First-principles data

Formula & Case & Method & Remark & Electron affinity (from the bulk band edge, polarization's positive face) [eV] & Electron affinity (from the bulk band edge, polarization's negative face) [eV] \\
\hline
free-standing (111) slab of polar orthorhombic (Pca21) Hf0.5Zr0.5O2 with 5 cation layers & polar axis c, Hf and Zr in alternate planes, with 4 × (O added as a peroxide) on each face per 45 Å² cell & one-shot HSE06 on r2SCAN+rVV10 orbitals and geometries & not checked against measurements; the k-mesh can miss a band edge & 2.47 & 3.60 \\